Simulation summary

[HISS] one absorbed water molecule (undissociated or split into a hydroxyl pair) in an amorphous oxide with cation ratio In:Ga:Zn = 5:1:6, at a site beside a void where it rests at charge 0 as a whole molecule, with O bonded to Zn at 2.05 Å, Zn at 2.29 Å, Fermi level at the conduction band minimum, against water vapour (remark: a learned potential made the glass; not checked against measurements, and a related check on crystals missed; without dispersion; one site in one model): E_form, charge state 0 = -1.12 eV
[r2SCAN+rVV10] wurtzite AlN with 25% Ca and 12.5% Ta on the cation sublattice, stress-free, one quasi-random Al30Ca12Ta6N48 cell, uniform polarization reversal through the layered hexagonal structure: transition-state cell volume normalised by the number of cation sites = 23.51 Å^3, c/a ratio in the transition-state geometry = 1.247, calculated bandgap (at the transition state) = 1.37 eV